## amorphous InGaZnO4 quenched at 3 K/ps, Ga atom (bonded to 4 O at 1.84 to 1.93 Å) (the lower in coupling of 2 such), non-defective cell, melt-quench realization 4
LAK on r2SCAN geometries results
remark: such values missed their lab check; a learned potential made the glass
⁷¹Ga quadrupole coupling C_Q (eQV_zz/h): -16.0 MHz